Computed values

* regular Si–O bond, near-interface, SiO<sub>2</sub> on GaN(1-100), 1.3 Å into the amorphous SiO2 from interface 1, total charge 0, reaction: among the atoms of Si-O + a free H atom, a step that forms O-H: r2SCAN + harmonic transition-state theory (remark: one path at one site in one model; a more direct path may be much lower; only H's modes are counted; no tunnelling; not checked against measurements) forward H/D kinetic isotope effect at 125 °C 1.3, forward H/D kinetic isotope effect at 400 °C 1.4
* protonolysis reaction TaI<sub>5</sub>(g) + CH<sub>3</sub>CH<sub>2</sub>OH(g) → Ta(CH<sub>3</sub>CH<sub>2</sub>O)I<sub>4</sub>(g) + HI(g): PBE0-D3(BJ)//ωB97X-D3(BJ) (remark: the same calculation in ωB97M-V missed its lab check on transition metals' reaction enthalpies) enthalpy change of the reaction at 298 K -49.6 kJ mol⁻¹
* a single Pd adatom on monolayer MoSe2: r2SCAN+rVV10 shortest distance to an Se atom at the transition state of the lowest-barrier hop 2.43 Å, adatom z coordinate at the saddle point of the easiest hop, with the clean surface's topmost atom at z = 0 1.74 Å, Bader charge at the transition state of the lowest-barrier hop 0.09 e, unsigned Hirshfeld spin moment of the adatom in the transition state for the easiest hop 0.00 μB
* N dangling bond (backed by two Si) with Se in place of the N near the interface of nitrided SiO2 on Si(110), 0.2 Å into the Si from interface 2: hybrid DFT (HSE06) (remark: one site in one model; shallow levels aren't counted) thermodynamically stable charge state across the entire band gap of Si 0.00 e
* ZnO [P6<sub>3</sub>mc], wurtzite structure, in uniaxial strain normal to (11-20), lateral lattice held: DFT (r2SCAN) elastic strain energy per atom under a tensile strain of 1.2% 1.2 meV/atom, elastic strain energy per atom under a tensile strain of 3% 7.2 meV/atom, elastic strain energy per atom under a tensile strain of 6% 27.3 meV/atom, elastic strain energy per atom under a tensile strain of 9% 59.3 meV/atom, elastic strain energy per atom under a tensile strain of 12% 101.4 meV/atom, elastic strain energy per atom under a tensile strain of 15% 151.9 meV/atom
* amorphous In-Ga-Zn-O (In:Ga:Zn = 1:1:4), Ga atom (with a share of the trapped electrons; neighbours O at 1.89, 1.92 and 1.92 Å; nearest metal Zn at 2.57 Å; 1.57 Å from the defect) at an O vacancy (charge 0; the missing O was bonded to 1 In, 1 Ga and 2 Zn; nearest metals Ga at 1.6 Å, Zn at 1.7 Å, In at 2.1 Å, Zn at 2.6 Å and Ga at 3.3 Å): DFT (r2SCAN) (remark: such values missed their lab check; a learned potential made the glass) C_Q(⁷¹Ga) -12.5 MHz, asymmetry η<sub>Q</sub> of the quadrupole coupling tensor 0.22
* In-Ga-O in the amorphous phase (In:Ga at. ratio 1:1), O atom (bonded to 4 Ga; 3.16 Å from the defect) at an O vacancy (charge 0; the missing O was bonded to 1 In and 2 Ga; nearest metals In at 1.3 Å, Ga at 1.6 Å, In at 3.5 Å, Ga at 3.5 Å and Ga at 3.5 Å): DFT (r2SCAN) (remark: such values missed their lab check; a learned potential made the glass; includes a lasting rearrangement of the glass) nuclear quadrupole coupling constant C_Q of ¹⁷O -4.14 MHz, asymmetry η<sub>Q</sub> of the quadrupole coupling tensor 0.09
* boron substituting for silicon with added hydrogen close to the interface between HfO<sub>2</sub> and Si(001), 3.1 Å into the Si from interface 1, the upper (001) face of Si against HfO2: TASK (remark: one site in one model; shallow levels aren't counted; the passivant doesn't stay bonded at the defect; its depth differs with its charge) thermodynamically stable charge state across the entire band gap of Si 0.00 e
* amorphous Ta<sub>2</sub>O<sub>5</sub> bearing 4.7 OH groups per square nanometer, surface Ta atom (bonded to 5 O, and to S of the adsorbate; 3.8 Å below the adsorbate-free surface's top heavy atom) beside intact adsorbed EtSH, coverage 0.79 per nm²: HSE06 ΔSCF on r2SCAN+rVV10 geometries (remark: its lab check passed, but had no case like this; one small patch, and a learned potential made the glass; the surface is metastable, as it has a lower form; its calibration, in a metal, may not carry over; less sure for a transition metal in a compound) Ta 4f7/2 binding energy (referenced to the vacuum level of the adsorbate-free surface, calibrated to one measured line) 30.81 eV
* the reaction CH2CCHC* → CHCCHC* + H* on Al/Cu-terminated θ-CuAl2(101): harmonic transition-state theory on optB88-vdW//rev-vdW-DF2 (remark: the same calculation in rev-vdW-DF2 missed its lab check on barriers; the surface itself rearranges) log10 k<sub>f</sub>(200 °C) in s⁻¹ -2.3, log10 k<sub>f</sub>(300 °C) in s⁻¹ 0.4, log10 k<sub>f</sub>(400 °C) in s⁻¹ 2.2, common logarithm of the rate constant of the back reaction in s⁻¹ per site, at 300 °C and unit coverages 5.0
* bixbyite In<sub>2</sub>O<sub>3</sub> [Ia-3], Ir-for-In substitution (Ir<sub>In</sub>), charge +1, spin 1/2, on the In site with 6 O at a mean 2.18 Å, about Ci symmetry, nucleus: In with 6 O at 2.13 to 2.24 Å, 3.35 Å from the atom with the most spin, mean of 2 alike: DD-PBE0 on HSE06 geometries ¹¹⁵In nuclear quadrupole coupling constant 136 MHz, Voronoi atomic spin population ρ -0.001 electrons
* α-quartz SiO2(10-10) with 7.6 vicinal silanols per nm², etch step (*O)2SiF2 + HF(g) + NH3(g) → (*O)SiF3 + *OH + NH3(g) (HF breaking the Si-O back bond, with NH3 as the proton's relay; once the site has reacted with 1 HF), 1.31 nm² cell: transition-state theory on r2SCAN+rVV10 (remark: this method missed its lab check on barriers; a lower path may exist; a proton is already shared or passed in the adsorbed state; the products lie above the transition state) base-10 logarithm of the first-order rate constant in s⁻¹ for reaction of the adsorbed reactant at 25 °C -3.1, base-10 logarithm of the first-order rate constant in s⁻¹ for reaction of the adsorbed reactant at 250 °C 3.9, base-10 logarithm of the first-order rate constant in s⁻¹ for reaction of the adsorbed reactant at 600 °C 7.6
* antiferrodistortive SrTiO<sub>3</sub>, Al-for-Ti substitution (Al<sub>Ti</sub>), net spin 1 μB at charge 0 and 0 μB at charge -1: DD-r2SCAN (remark: one charge is never the lowest (negative U); depends on the cell's size; the host itself traps this carrier about as well; may include a distortion of the host itself) trap level E<sub>t</sub> − E<sub>v</sub> (0/-) 0.55 eV, trap depth E<sub>c</sub> − E<sub>t</sub> (0/-) 3.20 eV
* hydroxylated MgO(111) surface with 13.1 bridging OH groups per nm², C atom (in C5H7O2, which has no bond to the surface; bonded to H and 2 C) of reacted acetylacetone (enol) (split into C5H7O2 (with no bond to the surface) and H (on O)), coverage 1.09 per nm²: r2SCAN ΔSCF on r2SCAN+rVV10 geometries (remark: other products may be lower) C 1s binding energy (referenced to the vacuum level of the adsorbate-free surface, calibrated to one measured line) 287.44 eV
* reaction Co(acac)2* → Co(CH3C(O)CHC(CH2)O)(acac)* + H* on Si-terminated CoSi2(111) precovered with 4.7 I per nm², 1.49 nm² cell, acac: acetylacetonate: harmonic transition-state theory on r2SCAN+rVV10//rev-vdW-DF2 (remark: the same calculation in rev-vdW-DF2 missed its lab check on clean surfaces' barriers; the layer rearranges into a higher form than its reference, and a lower one may exist; may be too fast, as any rise to the separated fragments isn't counted; may be bound too weakly, as this method favours another spin) log10 k<sub>f</sub>(200 °C) in s⁻¹ 4.2, log10 k<sub>f</sub>(300 °C) in s⁻¹ 5.4, log10 k<sub>f</sub>(400 °C) in s⁻¹ 6.2, log10 of the reactive sticking probability at 300 °C, assuming no blocking by the layer -6.1
* the reaction Si2H6* → SiH3SiH2* + H* on Rh(211) precovered with 5.6 Cl per nm², 1.07 nm² cell: RPBE//rev-vdW-DF2 (remark: an adsorbed state may be short-lived; only a state on top of the layer, and a chemisorbed one may have been missed; it may split as it lands; the saddle has no imaginary mode on a rigid slab; the saddle is mainly another motion than the bond's breaking; the reactant is unbound in this method, so this means little) energy barrier for the surface reaction from the adsorbed initial state 0.26 eV